| Formula | Space group | System | Functional | Remark | Result |
|---|---|---|---|---|---|
| BaRhB | P4/nmm | Cu_Rh, 1 in 8 | HSE06 hybrid DFT | - | density of states within about 0.4 eV of the Fermi level 0.515 states/eV per atom |
| AgSbGa2S5 | P3m1 | sheet, 1 layer | DFT-LDA | doubtful | work function 4.33 eV |
| Au8In | C2/m | - | BLYP | doubtful: it includes the strain energy of another functional's geometry | formation energy 0.08 eV/atom |
| SrCu | P63/mmc | Zn_Cu (site 2 of 2), 1 in 16 | r2SCAN meta-GGA | - | lattice constant a 4.286 Å; lattice constant c 15.79 Å; mean distance from the doped site to its 3 nearest neighbours 2.491 Å; change in volume per atom 0.639 % |
| ordered Sr0.125Ca0.875 | Fm-3m | Zr_Sr, 1 in 4 | rev-vdW-DF2 | - | density of states within about 0.4 eV of the Fermi level 1.323 states/eV per atom |
| ZrPt4S5Se5 | Cm | - | optB88-vdW | doubtful: it includes the strain energy of another functional's geometry | formation energy -0.66 eV/atom |
| Hf6Zr2N | Fm-3m | neutral Hf vacancy, 36-atom cell | MS1 | - | density of states within about 0.4 eV of the Fermi level 1.008 states/eV per atom |
| Sc4Pb5Ge3 | Cm | - | DFT (PBEsol) | - | mean distance from Ge to its 8 nearest neighbours 3.036 Å; mean distance from Pb to its 8 nearest neighbours 3.066 Å |